DFT results

| Formula | Symmetry | Theory | Result |
|---|---|---|---|
| BaBr2F8 | I-4 | DFT-r2SCAN | electrons per atom (filled shells, Ba 5p) 6.0; band centre from the valence band top (filled shells, Ba 5p) -9.99 eV; electrons per atom (filled shells, Br 4p) 3.3; band centre from the valence band top (filled shells, Br 4p) -3.84 eV; electrons per atom (filled shells, F 2p) 5.5; band centre from the valence band top (filled shells, F 2p) -3.03 eV |
| orthorhombic strontium aluminum silicide (Sr3Al2Si2) | Immm, #71 | DFT-r2SCAN | bulk modulus 46 GPa |